First-principles data

monoclinic TaNbAsP [Cm, no. 8]; DFT (PBEsol); enthalpy of mixing ΔH_mix from the Cm end members TaNbP2 and TaNbAs2 8.278 meV atom⁻¹